DFT results

Formula & Symmetry & Case & Theory & Remark & Result \\
\hline
Bi4O11V2 & P-1 & neutral oxygen vacancy (site 5 of 6), 34-atom cell & DFT (PBEsol) & doubtful: the moment doesn't fit the electron count, so bands are partly filled on this k-mesh & total spin moment per cell 1.704 Bohr magnetons; highest spin moment of any atom 0.823 Bohr magnetons \\
AlCs2F4H & P4/mmm & - & DFT (r2SCAN) & - & bulk modulus 27 GPa \\
CaGaGeRh2 & P4/nmm & - & PET-OMAD-S (machine-learned potential) & - & lowest zone-centre optic mode frequency (negative when imaginary) 54.87 1/cm \\
CaCuSb & P6_3/mmc & (11-20) face, 8.8 Å film & DFT (PBEsol) & - & calculated band gap 0.75 eV \\
AlInMg6 & P4/mmm & silver replacing magnesium (next to 2 Al, 2 In and 8 Mg), 4.17% Ag & DFT (PBEsol) & - & electronic density of states near the Fermi level (within about 0.4 eV) 0.404 states/eV per atom \\
AgCuInSc & F-43m & (110) face, 9.2 Å film & DFT (r2SCAN) & - & electronic density of states near the Fermi level (within about 0.2 eV) 0.529 states/eV per atom \\
CsKRb2Ca4As4 & I4mm & - & DFT (r2SCAN) & - & volume 35.3 Å^3/atom \\
BaCu2Al & - & (11-20) film, about 13 Å thick (on the ordered crystal's own axes), with Sr for the outermost Ba & DFT (r2SCAN) & - & vacuum work function 3.61 eV \\
orthorhombic LaO3Ti & Pnma & bromine replacing oxygen (4-fold site), 1 in 24 & DFT (PBEsol) & - & substitution energy E_sub 6.48 eV \\
ThCr2Si2-type Co2LaSi2 & - & neutral silicon vacancy, 25-atom cell, from the pure elements & DFT (r2SCAN) & - & defect formation energy 3.40 eV \\
AgInNi2 & P-3m1 & tin replacing indium (6-fold site), 1 in 9 & DFT (PBEsol) & - & electronic density of states near the Fermi level (within about 0.4 eV) 0.830 states/eV per atom \\
Rb2AgBiCl6 & I4/m & (100) surface, 3.7 Å film & SG4 & - & E_vac − E_CBM 5.04 eV \\